We ran vdW-DF2 on atomic F adsorbed on bare W(110) (coverage 0.88 per nm²) and found that its shortest bond from adsorbate F to surface W is 2.19 Å.